Simulation summary

Compound  Space group  System  Theory  Remark  Result  expt.
tetragonal HgCs₂SiSe₄  I-42m, #121  -  DFT-HSE06  -  calculated bandgap 2.8 eV  -
tetragonal CdLiPTe₄  I-4, #82  [110] axis strained uniaxially by -0.8%  DFT-r2SCAN  -  lowest zone-centre optic mode frequency (negative when imaginary) 27.39 cm-1  -
trigonal Ca₂NH  P-3m1, #164  -  DD-r²SCANH  -  calculated bandgap 3.0 eV  -
rhombohedral Rh₃La₂Ge  R-3m, #166  (0001) in-plane biaxial strain of -1.5%  HSEsol  -  atomic volume 18 Å³ per atom  -
RhTi3  Pm-3m  -  PET-OMat-S (machine-learned potential)  -  atomic volume 16 Å³ per atom  -
La2CF2  P-3m1  -  DFT-PBEsol  -  bulk modulus B_0 101 GPa  -
monoclinic Au₂RbCs₃P₂  Pm, #6  -  DFT-PBEsol  -  transverse wave speed c_T in a polycrystalline solid 1.077 km/s; Debye temperature from elastic wave velocities 112.7 K  -
TaVSi2  P2/m  -  DFT-r2SCAN  -  average v_F 5.292 10⁵ m/s  -
tetragonal AuPt  P4/nmm, #129  2/2 SL  DFT-PBEsol  -  atomic volume 16 Å³ per atom  -
monoclinic Sn₃Si₄Ge₂C₃  Cm, #8  -  HSE03  -  calculated bandgap 0.0 eV  -
B5N4Sb  Imm2  -  DFT-r2SCAN  -  ΔH_f -0.3 eV atom⁻¹  -
Cd3BAsO3  P63/mmc  -  DFT-PBEsol  without LO-TO splitting  ω_max(Γ) 1266 cm-1  -
cubic CuPdIrTi  F-43m, #216  -  PET-OMAD-S (machine-learned potential)  without LO-TO splitting  ω_max(Γ) 235 cm-1  -
tetragonal LaBa₃  P4/mmm, #123  -  DFT-r2SCAN  -  calculated bandgap 0.0 eV  -
tetragonal WO3  P4/ncc  -2% biaxial strain in the (001) plane  DFT-HSE06  -  calculated bandgap 2.5 eV  unstrained WO3 (P21/c): band gap = 2.7 eV (indirect)
tetragonal In₄CuAu  P4/mmm, #123  (110) in-plane biaxial strain of +0.5%  DFT-r2SCAN  -  calculated bandgap 0.0 eV  -
orthorhombic MoHfSi  Ima2, #46  -  PET-OMat-S (machine-learned potential)  -  G_VRH 82.49 GPa; VRH Young's modulus 213.4 GPa; polycrystalline Poisson's ratio ν (Hill average) 0.293; longitudinal acoustic velocity (polycrystalline average) 5.270 km/s; transverse wave speed c_T in a polycrystalline solid 2.849 km/s; Debye temperature from elastic wave velocities 372.0 K  -
MnCo  Pmma  at 4 GPa  HSE12  -  electronic density of states near the Fermi level (within about 0.2 eV) 0.385 states/eV per atom; average v_F 6.551 10⁵ m/s  -
tetragonal RbCsBr₂F₂  I4mm, #107  -  r²SCAN+D4  -  ε(0) 8  -
Sn3Pb3Si2  P3m1  +1% biaxial strain in the (0001) plane, other dimensions held  PET-OMat-S (machine-learned potential)  -  lowest zone-centre optic mode frequency (negative when imaginary) 19.18 cm-1  -
monoclinic Hg₂Cu₄SiGeS₈  Pm, #6  [100] axis strained uniaxially by -1%  DFT-HSE06  -  largest Hg–ligand distance in the first coordination shell 2.588 angstrom; mean transverse strain ε_trans 0.258 %  -
tetragonal SiGe  P-4m2, #115  [100] axis strained uniaxially by +1%  HSE12s  -  calculated bandgap 0.9 eV  Si0.5Ge0.5 (alloy, amorphous): optical gap = 1.43 eV (film, hydrogenated a-Si,Ge:H, about 50 at.% Ge, magnetron sputtered, Tauc plot)
Mg3TeS2  Cmc21  -  DD-r²SCANH  -  calculated bandgap 4.5 eV  -
orthorhombic Ti₆N  Cmmm, #65  -  PBEsol+U  -  electronic density of states near the Fermi level (within about 0.2 eV) 0.652 states/eV per atom  -
cubic IrPTe  P2₁3, #198  -  DFT-PBEsol  -  bulk modulus B_0 175 GPa  -
Hg3ZnSeTe3  Pmm2  +1.6% biaxial strain in the (001) plane  DFT-r2SCAN  -  lattice parameter along the a axis 4.564 angstrom; lattice constant b 9.130 angstrom; unit-cell parameter c 6.232 angstrom; ρ 7.219 g/cm3; mean NN distance 2.681 angstrom; smallest first-neighbour distance of zinc 2.648 angstrom  -
rhombohedral CuNiIrBa  R3m, #160  -  HISS  -  calculated bandgap 0.0 eV  -
orthorhombic W₂Zr₂C₃  Imm2, #44  -  DFT-PBEsol  -  ΔH_f -0.4 eV atom⁻¹  -
orthorhombic BiSbO₃  Pna2₁, #33  [100] axis strained uniaxially by +1.5%  DFT-r2SCAN  without LO-TO splitting  ω_max(Γ) 668 cm-1  -
orthorhombic AlB₂P₂As  Imm2, #44  (100) in-plane biaxial strain of -0.5%  DFT-r2SCAN  -  atomic volume 15 Å³ per atom  -
Mg3Zn2Se5  I-4m2  -  DFT-HSE06  -  calculated direct gap E_g,dir 3.027 eV  -
trigonal Al₂BAs₃  P3m1, #156  [0001] axis strained uniaxially by +0.5%  DFT-r2SCAN  -  atomic volume 20 Å³ per atom  -